{"formula": "Al4PAs2Sb", "sg": "P-42m", "case": "+2.4% uniaxial strain along [110], other dimensions held", "xc": "GAM", "strain energy E_s [meV/atom]": 4.929, "axial stress under uniaxial loading (tensile positive) [GPa]": 2.707}
{"formula": "Hf₂Ba₃O₇", "sg": "I4/mmm", "case": "+1.5% biaxial strain in the (100) plane", "xc": "MVS", "calculated E_g^dir [eV]": 4.481}